DFT results

gold tin antimonide (AuSn3Sb2) in Immm by r2SCAN+rVV10 → EFG Vzz (Sb) -13.7 ×10²¹ V/m², asymmetry parameter η of the Sb EFG tensor 0.86, absolute value of the nuclear quadrupole coupling constant of antimony 180 MHz, highest pure quadrupole resonance frequency of antimony 48.7 MHz
rubidium strontium neptunium chloride (RbSrNpCl6) in P-31c by r2SCAN+rVV10 → energy above the convex hull 89 meV atom⁻¹, cohesive energy of the solid 4.27 eV per atom, crystal density 3.31 g/cm3, SOC-corrected formation energy -2.517 eV per atom
Nb4ZnC2As in P-6m2 by r2SCAN meta-GGA → interband ε2 at 3 eV 18, interband ε2 at 5 eV 9.6
alpha-NiMoO4 by r2SCAN+U → hole mass parallel to the c-axis 1.2 mₑ, mh* along b 7.7 mₑ, hole effective mass along a* 8.5 mₑ
C24H16Br4Cu2FeN8 in P-1 by r2SCAN+rVV10 → rate of change of the band gap with pressure 7.0 meV/GPa, calculated ∂Eg/∂(ln V) -0.13 eV, calculated volume deformation potential of the minimum direct band gap -0.40 eV, K 18.3 GPa
ZrTi3N4 in Cmmm by r2SCAN meta-GGA → ħω_p (intraband, unscreened) 7.24 eV, smallest principal Drude plasma energy ħω_p 7.12 eV, lowest bulk plasmon energy 2.78 eV, width of the transparency window above the plasmon 0.00 eV, localized surface plasmon resonance quality factor −ε1/ε2 at 633 nm 3.8, solar absorptance of an opaque sample 22 %
Th(TeO3)2 in P21/c by r2SCAN meta-GGA → average electron effective mass 2.40 mₑ
intermetallic Sc5Pd6Cu in Immm by r2SCAN meta-GGA → optical dielectric constant (real part, 633 nm) -3.1, dielectric loss factor ε″ at 633 nm wavelength 6.4